First-principles data

According to LDA, Zr2SiAsSeS (P-4m2) has a volume of 17.4 Å³ per atom. According to r2SCAN+rVV10, CsLa2SbTe2 (P-3m1) has a volume of 40.0 Å³ per atom.